{"formula": "elemental silicon", "sg": "Fd-3m", "case": "periodically ordered alloy containing 1 Ge_Si per 32 Si lattice sites, I-43m Si31Ge cell, zero net charge, [111] tensile loading, transverse and shear stresses relaxed", "xc": "HSE06 on r²SCAN geometries", "remark": "not checked against measurements; a rough estimate, from a coarse k-mesh; earlier instabilities weren't tested", "theoretical tensile strength (estimated at the strain of the r2SCAN stress peak) [GPa]": 22.0}
{"formula": "cobalt disilicide", "sg": "Fm-3m", "case": "fluorite structure, [111] tension at a constant hydrostatic pressure of 8 GPa, other stress components relaxed, stress and strain relative to the hydrostatic state", "xc": "RPBE", "remark": "not checked against measurements; in r2SCAN an instability sets in before the peak", "theoretical tensile strength, taken at the first true-stress peak [GPa]": 35.8, "critical engineering strain εc at peak tensile stress [%]": 30}
{"formula": "bcc Mo Σ9(114)[1-10] STGB (interstitial O at the boundary)", "case": "1 O per 0.21 nm² of GB, tension ⊥ GB, 0 K, fixed lateral cell, 36-site bicrystal, min. lateral size 4.5 Å, GB–GB distance 14 Å", "xc": "DFT (PBEsol)", "remark": "not checked against measurements; usually a few % past an instability", "ideal tensile strength (maximum normal stress) [GPa]": 24.1}
{"formula": "hafnium mononitride", "sg": "Fm-3m", "case": "under uniaxial tension along [100], all other stress components relaxed", "xc": "RPBE", "remark": "the same calculation in r2SCAN missed its lab check; in r2SCAN an instability sets in before the peak", "theoretical tensile strength, taken at the first true-stress peak [GPa]": 25.0}
{"formula": "germanium", "sg": "Fd-3m", "case": "uniaxial tension along [100] superimposed on a constant hydrostatic tensile stress of 2 GPa, other stress components relaxed, stress and strain relative to the hydrostatic state", "xc": "HSE06 on r²SCAN geometries", "remark": "not checked against measurements; a rough estimate, from a coarse k-mesh", "theoretical tensile strength (estimated at the strain of the r2SCAN stress peak) [GPa]": 16.5}
{"formula": "nickel monoaluminide", "sg": "Pm-3m", "case": "uniaxial tension along [111] superimposed on a constant hydrostatic pressure of 8 GPa, other stress components relaxed, stress and strain relative to the hydrostatic state", "xc": "r2SCAN meta-GGA", "remark": "not checked against measurements; in r2SCAN an instability sets in before the peak", "theoretical tensile strength, taken at the first true-stress peak [GPa]": 31.1, "critical engineering strain εc at peak tensile stress [%]": 25}
{"formula": "Ir", "sg": "Fm-3m", "case": "in tension along [100], other stresses relaxed", "xc": "r2SCAN meta-GGA", "remark": "this method missed its lab check; in r2SCAN an instability sets in before the peak", "theoretical tensile strength, taken at the first true-stress peak [GPa]": 51.5, "theoretical strength as a fraction of the modulus of elasticity E": 0.105}
{"formula": "the Σ7 (321)[-111] symmetric tilt grain boundary in fcc Au", "case": "pulled along its normal at 0 K with the lateral lattice held, 44-site bicrystal 5.1 Å across at its narrowest with boundaries 12 Å apart, 450 eV cutoff", "xc": "DFT (PBEsol)", "remark": "not checked against measurements; usually a few % past an instability", "ideal tensile strength (maximum normal stress) [GPa]": 12.8}
{"formula": "tantalum mononitride", "sg": "P-6m2", "case": "WC structure, uniaxial tensile stress along [0001] superimposed on a constant 4 GPa hydrostatic pressure, stress and strain measured from the pressurized state", "xc": "RPBE", "remark": "not checked against measurements; in r2SCAN an instability sets in before the peak", "theoretical tensile strength, taken at the first true-stress peak [GPa]": 110.3, "critical engineering strain εc at peak tensile stress [%]": 32.5}
{"formula": "aluminium nitride", "sg": "P63mc", "case": "periodically ordered alloy containing 1 Sc_Al per 4 Al lattice sites, wurtzite, charge-neutral Al3ScN4 supercell, space group P3m1, Sc occupying entire (0001) planes, uniaxial tension along [0001], other stress components relaxed", "xc": "DFT (PBEsol)", "remark": "not checked against measurements; earlier instabilities weren't tested", "theoretical tensile strength, taken at the first true-stress peak [GPa]": 34.3, "critical engineering strain εc at peak tensile stress [%]": 17.5, "ideal tensile strength change (σ_alloy − σ_host)/σ_host [%]": -16.6}
{"formula": "moly disilicide", "sg": "I4/mmm", "case": "C11b structure, [100] tension at a constant hydrostatic pressure of 4 GPa, other stress components relaxed, stress and strain relative to the hydrostatic state", "xc": "r2SCAN meta-GGA", "remark": "not checked against measurements; in r2SCAN an instability sets in before the peak", "theoretical tensile strength, taken at the first true-stress peak [GPa]": 42.5, "critical engineering strain εc at peak tensile stress [%]": 16.2}
{"formula": "Σ3 (111)[1-10] symmetric tilt grain boundary in CsCl-type IrAl", "case": "cutoff 450 eV, 32-site bicrystal, shortest transverse dimension 4.2 Å, GBs spaced 14 Å, strained in tension along the normal at 0 K with transverse lattice vectors frozen", "xc": "RPBE", "remark": "not checked against measurements; usually a few % past an instability", "ideal tensile strength (maximum normal stress) [GPa]": 25.2}
{"formula": "gallium(III) nitride", "sg": "P63mc", "case": "B4 structure, tensile axis ∥ [10-10], uniaxial stress state", "xc": "DFT (PBEsol)", "remark": "the same calculation in r2SCAN missed its lab check", "theoretical tensile strength, taken at the first true-stress peak [GPa]": 38.4}
{"formula": "silicon dioxide", "sg": "P3121", "case": "alpha-quartz form, [10-1-1] tensile test, cell otherwise relaxed", "xc": "HSE06 on r²SCAN geometries", "remark": "the same calculation in r2SCAN missed its lab check; the functionals may not fail in the same way; the indices depend on the axes' setting, which may be turned 180° about c from the usual one", "theoretical tensile strength (estimated at the strain of the r2SCAN stress peak) [GPa]": 3.61}
{"formula": "platinum dialuminide", "sg": "Fm-3m", "case": "CaF2-type, under uniaxial tensile stress along [100]", "xc": "RPBE", "remark": "the same calculation in r2SCAN missed its lab check; in r2SCAN an instability sets in before the peak", "theoretical tensile strength, taken at the first true-stress peak [GPa]": 32.5}
{"formula": "interstitially segregated C at the Σ3 (111)[1-10] STGB in bcc W", "case": "1 C per 0.17 nm² of GB, tension ⊥ GB, 0 K, fixed lateral cell, 30-site bicrystal, min. lateral size 4.5 Å, GB–GB distance 14 Å", "xc": "RPBE", "remark": "not checked against measurements; a rearranged structure's, as it gave way in part first, so it may depend much on the loading steps; usually a few % past an instability", "ideal tensile strength (maximum normal stress) [GPa]": 43.4}
{"formula": "LN", "sg": "R3c", "case": "structure type LiNbO3, tensile axis ∥ [2-1-13], other σij = 0", "xc": "HSE06 on r²SCAN geometries", "remark": "the same calculation in r2SCAN missed its lab check", "theoretical tensile strength (estimated at the strain of the r2SCAN stress peak) [GPa]": 8.73}
{"formula": "GaAs", "sg": "F-43m", "case": "in tension along [110], other stresses relaxed", "xc": "DFT (PBEsol)", "remark": "the same calculation in r2SCAN missed its lab check", "theoretical tensile strength, taken at the first true-stress peak [GPa]": 11.7}
{"formula": "ruthenium metal", "sg": "P63/mmc", "case": "uniaxial tension along [0001] superimposed on a constant hydrostatic tensile stress of 2 GPa, other stress components relaxed, stress and strain relative to the hydrostatic state", "xc": "r2SCAN meta-GGA", "remark": "not checked against measurements; in r2SCAN an instability sets in before the peak", "theoretical tensile strength, taken at the first true-stress peak [GPa]": 51.7, "critical engineering strain εc at peak tensile stress [%]": 17.5}
{"formula": "Bi substituting for Al at the Σ5 (210)[001] symmetric tilt grain boundary in fcc Al", "case": "one Bi atom per 0.18 nm² of boundary, pulled along its normal at 0 K with the lateral lattice held, 32-site bicrystal 4.0 Å across at its narrowest with boundaries 15 Å apart", "xc": "RPBE", "remark": "not checked against measurements; usually a few % past an instability", "ideal tensile strength (maximum normal stress) [GPa]": 4.9}
{"formula": "indium(III) phosphide", "sg": "F-43m", "case": "periodically ordered alloy containing 1 C_P per 8 P lattice sites, F-43m In8P7C cell, zero net charge, [111] tensile loading, transverse and shear stresses relaxed", "xc": "RPBE", "remark": "not checked against measurements; earlier instabilities weren't tested", "theoretical tensile strength, taken at the first true-stress peak [GPa]": 8.97, "critical engineering strain εc at peak tensile stress [%]": 13.4, "ideal tensile strength change (σ_alloy − σ_host)/σ_host [%]": -3.5}
{"formula": "tantalum metal", "sg": "Im-3m", "case": "under uniaxial tension along [100], all other stress components relaxed", "xc": "RPBE", "remark": "the same calculation in r2SCAN missed its lab check", "theoretical tensile strength, taken at the first true-stress peak [GPa]": 12.4}
{"formula": "substitutional antimony impurity at the Σ5 (210)[001] symmetric tilt grain boundary in face-centered cubic copper", "case": "1 Sb per 0.14 nm² of GB, tension ⊥ GB, 0 K, fixed lateral cell, 30-site bicrystal, min. lateral size 3.6 Å, GB–GB distance 12 Å", "xc": "RPBE", "remark": "not checked against measurements; usually a few % past an instability", "ideal tensile strength (maximum normal stress) [GPa]": 11.1}
{"formula": "LiTaO3", "sg": "R3c", "case": "LiNbO3-type structure, in tension along [10-1-1], other stresses relaxed", "xc": "DFT (PBEsol)", "remark": "the same calculation in r2SCAN missed its lab check", "theoretical tensile strength, taken at the first true-stress peak [GPa]": 10.2}